Within r2SCAN, an In atom (bonded to 5 O; 3.88 Å from the defect) at an O vacancy with one H 4.3 Å away (charge +1; as H on metal; the missing O was bonded to 3 Ga and 1 Zn; the metals nearest to the vacant site are Ga at 2.1 Å, Zn at 2.2 Å, Ga at 2.4 Å, Ga at 2.5 Å and Ga at 3.1 Å) in amorphous InGaZnO4 of low density (5.53 g/cm³) (remark: such values missed their lab check, which had only other elements; a learned potential made the glass; the structure isn't a minimum in HSE06) is found to have a ¹¹⁵In nuclear quadrupole coupling constant (C_Q) of 71 MHz and an asymmetry ηQ of the quadrupole coupling tensor of 0.56. Within r2SCAN, an O atom (bonded to 3 Ga at 1.86 to 1.94 Å) in amorphous oxide with a metal composition of In:Ga:Zn = 2:3:1 (pristine structure from quench run 4) (remark: such values missed their lab check; a learned potential made the glass) is found to have a NQCC C_Q for ¹⁷O of 6.28 MHz and an asymmetry ηQ of the quadrupole coupling tensor of 0.18. Within HISS, Te(O) in bixbyite indium sesquioxide (total spin moment of 0 μB in the +2 charge state and 1 μB in the +1 charge state) (remark: one charge is never the lowest (negative U); the host also self-traps holes; such values missed their lab check) is found to have an emission bandwidth at 0 K for hole capture by a center of charge +1 of 0.50 eV. the reaction Mo((CH3)3CN)2Cl2(g) + 1/2 Si2H6(g) → Mo(s) + 2 CH3C(CH2)CH3(g) + SiCl2(g) + 5/2 H2(g) + N2(g) was studied in optB88-vdW//rev-vdW-DF2 (remark: this method missed its lab check, putting depositions too far uphill), where its ΔE_elec of reaction equals 2.79 eV, its reaction free energy at 200 °C with each gas at 1 bar equals -1.13 eV, its reaction free energy at 300 °C with each gas at 1 bar equals -1.84 eV and its reaction free energy at 400 °C with each gas at 1 bar equals -2.55 eV. An ordered monolayer of the thiol C8H18S (R-SH → RS* + ½ H2, R = octyl) on pristine TiC(100) (surface density 5.36 molecules per nm², 1 in each cell) was studied in rev-vdW-DF2 (remark: not checked against measurements), where its per-molecule reaction energy ΔEr (from the uncoated surface and gaseous reactant, ΔEr < 0 favorable) equals -1.28 eV, its ΔE_rxn per unit area (vs uncoated surface + gas, negative if exothermic) equals -6.9 eV/nm² and its substrate work function before coating equals 4.69 eV. Within HSE06, interstitial H in amorphous In-Sn oxide (In:Sn = 5:1) (155-atom sample no. 4, Fermi level at the conduction band minimum, against ½H2) (remark: a learned potential made the glass; not checked against measurements) is found to have a lowest defect formation energy over all sites, charge state +1 of -1.89 eV and a formation energy at the most stable site in charge state -1 (hydride only at charge -1) of 0.78 eV. Cr(C) in diamond (carbon) (charge -1, spin 1/2, about D2d symmetry, nucleus: C with 4 C at 1.54 to 1.56 Å, 2.95 Å from the atom with the most spin, mean of 8 alike) was studied in DD-PBE0 on HSE06 geometries, where its isotropic ¹³C hyperfine coupling constant equals -1.44 MHz, its dipolar part of the ¹³C hyperfine interaction, (A∥ − A_iso)/2 equals 0.77 MHz and its site spin magnetisation (Voronoi-cell integration) equals -0.001 electrons. Within dielectric-dependent range-separated hybrid r²SCAN, Cr on Mo's site in free-standing monolayer MoSSe (Janus 2H) (remark: such values missed their lab check) is found to have a (+/0) donor level above the valence band of 0.16 eV, a (+/0) donor level below the conduction band of 2.43 eV, a charge-state transition energy E(+1/0) on the absolute vacuum scale of -6.17 eV, a (0/−) acceptor level above the valence band of 1.98 eV, a (0/−) acceptor level below the conduction band of 0.61 eV and a charge-state transition energy E(0/-1) on the absolute vacuum scale of -4.35 eV. Within r²SCAN+rVV10//rev-vdW-DF2, MoSi₂(s) formation via MoCl₅(g) + 9/4 Si₂H₆(g) → MoSi₂(s) + 5/2 SiCl₂(g) + 27/4 H₂(g) (remark: this method missed its lab check, putting depositions too far uphill) is found to have a ΔE_elec of reaction of -1.13 eV, a reaction free energy at 200 °C with each gas at 1 bar of -4.73 eV, a reaction free energy at 300 °C with each gas at 1 bar of -5.40 eV and a reaction free energy at 400 °C with each gas at 1 bar of -6.07 eV. Within PBEsol on HSE06 geometries, the Mg(Hf)–N(O) pair in ordered Hf₀.₅Zr₀.₅O₂ (space group Pc, No. 7) (polar orthorhombic phase, Hf and Zr in alternate (001) planes, charge +2, spin 1/2, on the O site with 2 Hf and 1 Zr at a mean 2.11 Å, about C1 symmetry, nucleus: O with 2 Hf at 2.12 to 2.21 Å and 2 Zr at 2.13 to 2.29 Å, 2.56 Å from the atom with the most spin) is found to have an isotropic ¹⁷O hyperfine constant A_iso of -5.02 MHz, an electron–nuclear dipolar coupling constant T for ¹⁷O (A∥ = A_iso + 2T) of -3.08 MHz, a CQ(¹⁷O) of -1.28 MHz and a site spin magnetisation (Voronoi-cell integration) of 0.019 electrons. The B(C)–Mg(Si) pair in 4H-silicon carbide (Si on h and C on k, m = 2 μB at charge +1, m = 1 μB at charge 0, q = +1 in a metastable configuration) was studied in r2SCAN (remark: one charge is never the lowest (negative U); such energies were too low in their lab check), where its vertical emission energy for recombination of a conduction band electron with the defect in charge state +1 equals 2.35 eV and its vertical optical ionization energy, hole to the valence band, initial charge state +1 equals 0.25 eV. Within PBEsol ΔSCF on r²SCAN+rVV10 geometries, a surface Cu atom (bonded to O, and to C of the adsorbate; 0.5 Å below the adsorbate-free surface's top heavy atom) beside intact adsorbed Mo(CO)6 on clean Cu₂O(111) surface (coverage 0.81 × 10¹⁴ cm⁻²) (remark: its lab check passed, but had no case like this; another termination may be more stable; the surface is metastable, as it has a lower form; partly dissociated, with a bond stretched by over 18%; includes a rearrangement of the slab; a bond of the surface opens; less sure, as electrons probably drifted into a level that the hole pulls down; less sure for a transition metal in a compound) is found to have a XPS chemical shift of Cu 2p3/2 from the substrate component of 0.89 eV. Within r²SCAN+rVV10, the reaction Cl* + H* → HCl(g) (recombinative desorption) at facing atoms of two dimer rows (Ge-Cl and Sn-H) on 2×1-reconstructed Ge(001), otherwise H-terminated (2.56 nm² supercell) (remark: this method missed its lab check on barriers) is found to have an activation barrier of 1.94 eV, an activation energy of the reverse reaction starting from the adsorbed products of 0.09 eV and an effective energy barrier including the desorption step (largest climb from any state to any later state) of 2.06 eV. Within PBE0-D3(BJ) on r²SCAN+rVV10 geometries, the reaction C=C + HCl → C(Cl)-CH of one molecule with one C=C bond in a-C:H with 36 at.% H (modeled as C₉₆H₅₄) (at one 1.34 Å bond picked for a low transition state, with the attacked C bonded to 3 C, and the double bond's other C to 1 H and 2 C at angles of 110° and 126° to the bond) (remark: the glass is a bond-switching model) is found to have a calculated Γ-point band gap of the cell before the molecule is introduced of 4.30 eV, a calculated zone-center band gap of the supercell with the intact molecule next to the reaction site of 4.30 eV, a calculated Eg(Γ) at the transition state of 2.46 eV and a calculated HOMO–LUMO gap of the product cell at Γ of 4.29 eV. Within BEEF-vdW on rev-vdW-DF2 geometries, an ordered monolayer of the phosphonic acid C4H11O3P (R-PO(OH)2 → RPO3H* + ½ H2, R = butyl) on clean β-Mo₂N(001) slab (surface density 3.69 molecules per nm², 2 in each cell) (remark: this kind of calculation missed its lab check; r2SCAN+rVV10's magnetism here may be an artefact; such changes were mostly too negative; protons moved, so the layer isn't quite the equation's product) is found to have a Φ_coated − Φ_uncoated of -0.87 eV. an Co atom inserted into amorphous Al₃O₃N (charge state q = +2, electron chemical potential at midgap, average over the cells' most stable sites) was studied in HSE06 on r²SCAN geometries (remark: not checked against measurements; a learned potential made the glass; the glass settled further in some cells), where its solution energy with a gas-phase Co atom as reference equals -2.25 eV. Within transition-state theory with Eckart tunneling on r²SCAN-D4//ωB97X-D3(BJ), the homogeneous gas reaction in which Al(CH₃)₂Cl and BCl₃ swap ligands to yield Al(CH₃)Cl₂ and BCl₂CH₃ (remark: not checked against measurements) is found to have a log10 of the high-pressure-limit rate constant (cm³ molecule⁻¹ s⁻¹) at 100 °C of -16.4, a log10 of the high-pressure-limit rate constant (cm³ molecule⁻¹ s⁻¹) at 200 °C of -16.1, a log10 of the high-pressure-limit rate constant (cm³ molecule⁻¹ s⁻¹) at 300 °C of -15.9 and a log10 of the high-pressure-limit rate constant (cm³ molecule⁻¹ s⁻¹) at 400 °C of -15.7. Within r2SCAN, Pd on Mg's site in MgO (space group Fm-3m) (net spin 1 μB at charge +1 and 2 μB at charge 0) (remark: the carrier changes its orbital on the way; such barriers missed their lab check, and real ones can be far lower) is found to have a ΔEb for electron capture, q = +1 (classical, from potential energy curves along the configuration coordinate) of 1.10 eV, a Marcus barrier for electron capture in charge state +1 of 1.43 eV and a nonradiative hole capture barrier in the Marcus approximation, charge state 0 before capture of 0.02 eV. The reaction Pb* + 2 F* + 2 NH3(g) → Pb vacancy + PbF2(NH3)2(g) at a top Pb atom (originally bonded to 7 F) on beta-PbF₂ (111) (1.35 nm² supercell) was studied in rev-vdW-DF2//r²SCAN+rVV10 (remark: not checked against measurements; the vacancy's form may be peculiar to r2SCAN+rVV10), where its overall reaction energy per atom removed equals 1.85 eV. Ru(dmbd)(CO)3 adsorbed on Ru(10-15) (dmbd: 2,3-dimethylbutadiene) was studied in rev-vdW-DF2, where its change in zero-point vibrational energy (ZPVE) upon adsorption equals -0.09 eV, its net charge of the adsorbed species by Bader analysis equals -1.15 e and its ΔΦ upon adsorption (1 adsorbate per 1.69 nm²) equals -0.32 eV. An O atom (bonded to 4 Zn; to 1 In and 3 Zn without the defect; 3.96 Å from the defect) at interstitial H (charge -1; as a hydroxyl; nearest metals Zn at 2.4 Å, Zn at 2.4 Å, Zn at 2.4 Å, Zn at 2.4 Å and In at 2.5 Å) in amorphous In-Zn mixed oxide with a molar In-to-Zn ratio of 1:2 was studied in LAK on r²SCAN geometries (remark: such values missed their lab check; a learned potential made the glass; it may ionize in a larger cell; metals trap two of the electrons, and in HSE06 such forms are almost never as stable as charge +1), where its NQCC C_Q for ¹⁷O equals 2.61 MHz. An In atom (with a share of the trapped electrons; neighbours O at 2.13, 2.15, 2.34 and 2.54 Å; nearest metal In at 2.93 Å; 1.7 Å from the defect) at an O vacancy holding one H (charge -1; as H on metal; the missing O was bonded to 3 In; nearest metals In at 1.7 Å, In at 1.9 Å, In at 2.3 Å, Zn at 3.0 Å and In at 3.8 Å) in amorphous In-Zn mixed oxide with a molar In-to-Zn ratio of 5:1 was studied in HSE06 ΔSCF on r²SCAN geometries (remark: not checked against measurements; a learned potential made the glass; it may ionize in a larger cell; metals trap two of the electrons, and in HSE06 such forms are almost never as stable as charge +1; without the cell's charged background, about 0.2 eV higher per unit of positive charge), where its In 3d BE shift vs. mean In BE of the defect-free film equals -0.56 eV. the reaction CH3OH* → CH3O* + H* on Rh(111) precovered with 1.3 hfac per nm² (1.57 nm² cell, hfac: hexafluoroacetylacetonate) was studied in RPBE//rev-vdW-DF2 (remark: the barrier may be too high, as the path starts above the reactants' lowest state; the clean surface's cell may differ in width), where its transition-state destabilisation relative to the clean surface, both energies referenced to the gas (positive = less stable) equals 0.08 eV. Within HSE06, interstitial H near the interface of pseudomorphic Si on Si0.75Ge0.25(001) (Si₀.₇₅Ge₀.₂₅, 4.1 Å from interface 1, bonding to Si: 2 at charge +1, 1 at charge -1) (remark: one site in one model; a metastable level; this method missed its lab check) is found to have a thermodynamic charge-state transition energy (+1/0) from the valence band top of Si₀.₇₅Ge₀.₂₅ of 0.72 eV, an energy from the +1/0 defect transition level up to the Si₀.₇₅Ge₀.₂₅ CBM of 0.29 eV, a Fermi energy relative to the Si VBM at which charge states +1 and 0 are equally stable of 0.88 eV, an Ec − E(+1/0), Si of 0.10 eV, a thermodynamic charge-state transition energy (0/-1) from the valence band top of Si₀.₇₅Ge₀.₂₅ of 0.34 eV and an energy from the 0/-1 defect transition level up to the Si₀.₇₅Ge₀.₂₅ CBM of 0.67 eV.